Computed values

Si-terminated IrSi(011) slab with one S atom substituted for Si in its uppermost atomic plane, lattice constants ordered b < a < c by r2SCAN+rVV10 on rescaled rev-vdW-DF2 geometries (remark: the same calculation in rev-vdW-DF2 missed its lab check on pure metals) → E_sub (S from H₂S(g) − H₂(g), Si to Si(s)) 0.10 eV
cleavage of adsorbed SiI₂ into adsorbed SiI and one I adatom on the Si-terminated (021) face of TiSi₂ in the C49 structure (lattice constants ordered a < c < b) by RPBE//rev-vdW-DF2 (remark: not checked against measurements; an adsorbate has partly split) → surface reaction energy ΔE, each adsorbate in its own cell -0.97 eV
(2×1) Ge(100) with one hydrogen atom chemisorbed on each atom of the surface dimers, etch step (*Ge)2(*GeH)GeH + HBr(g) → (*Ge)2(*GeH)GeBr + H2(g) (HBr replacing H), A_cell = 1.28 nm² by r2SCAN+rVV10 (remark: not checked against measurements) → reactant adsorption energy (negative if bound) -0.21 eV, energy of reaction for infinitely separated reactants and products -0.89 eV, ΔE_rxn from isolated reactants to adsorbed products (before desorption) -0.93 eV, desorption energy of the gas-phase product 0.04 eV
amorphous Ga-Zn oxide (Ga:Zn = 1:2), Zn atom (neighbours O at 1.93, 1.96 and 2.11 Å; H at 1.71 Å; nearest metal Zn at 2.84 Å; 1.71 Å from the defect) at an O vacancy holding one H (charge +1; as H on metal; the missing O was bonded to 4 Zn; nearest metals Zn at 1.8 Å, Zn at 2.0 Å, Zn at 2.5 Å, Zn at 3.0 Å and Ga at 3.0 Å) by r2SCAN ΔSCF (remark: not checked against measurements; a learned potential made the glass; without the cell's charged background, about 0.2 eV higher per unit of positive charge) → Zn 2p core-level binding energy shift relative to the Zn average in the defect-free film 0.17 eV
I in place of one Si atom 1.9 Å below the Co/Si-terminated CoSi2(110) surface by r2SCAN+rVV10 on rescaled rev-vdW-DF2 geometries (remark: the same calculation in rev-vdW-DF2 missed its lab check on pure metals) → incorporation energy of I in place of Si (I supplied by gaseous HI minus ½ H₂, displaced atom going to crystalline Si) 3.61 eV, solute segregation energy (zero at the corresponding site 3.8 Å deep, negative where this site is more stable) -0.22 eV
a-In–Ga–Zn–O with cation ratio In:Ga:Zn = 2:1:2, In atom (neighbours O at 2.13, 2.17, 2.18, 2.21, 2.21 and 2.24 Å; nearest metal Zn at 2.96 Å; 4.85 Å from the defect) at an O vacancy (charge +1; the missing O was bonded to 1 In and 3 Zn; nearest metals In at 2.2 Å, Zn at 2.2 Å, Zn at 2.3 Å, Zn at 2.5 Å and Zn at 3.7 Å) by DFT (r2SCAN) (remark: a learned potential made the glass; it may ionize in a larger cell; this form is never the stable one in HSE06) → integrated s spin density within the atom's PAW sphere 0.004 electrons, atomic p spin population (PAW sphere) 0.000 electrons, d-orbital spin population in the atom's PAW sphere 0.000 electrons
CH₃ adsorbed on single-layer MoS₂ without a substrate, molecular adsorption, coverage 0.72 nm⁻² by r2SCAN+rVV10 (remark: the gap nearly closes, so it's sensitive to the cell and method) → net QTAIM charge of the adsorbate 0.17 e, adsorption-induced change in vacuum level, ΔE_vac -0.53 eV, absolute net spin population of the adsorbate from Hirshfeld analysis 0.00 Bohr magnetons
adsorbate-free Ru (0001) facet, surface Ru atom (bonded to 9 Ru, and to 2 C of the adsorbate; 0.1 Å above the adsorbate-free surface's top heavy atom; one of 2 alike) beside reacted thiophene (rearranged), adsorbed at a surface density of 0.99 × 10¹⁴ per cm² by r2SCAN on r2SCAN+rVV10 geometries (remark: other products may be lower) → Bader charge on Ru in the ground state 0.09 e, Ru Bader charge (core-hole state, incl. hole charge) -0.21 e, range of initial-state Ru 3d5/2 core-level shifts among like atoms (max − min) 0.18 eV